* h-BN (P63/mmc), B on N's site next to Mg on B's site, at the measured lattice, charge +2, spin 1/2, about Cs symmetry, nucleus: B with 3 N at 1.53 to 1.62 Å, part of the defect and with the most spin: HSE06 hybrid DFT (remark: in a test radical the isotropic part was over 25% off the all-electron value) principal ¹¹B hyperfine value (smallest in size) 140 MHz, principal ¹¹B hyperfine value (middle in size) 141 MHz, principal ¹¹B hyperfine value (largest in size) 231 MHz, core-polarization part of the isotropic ¹¹B hyperfine coupling -39.7 MHz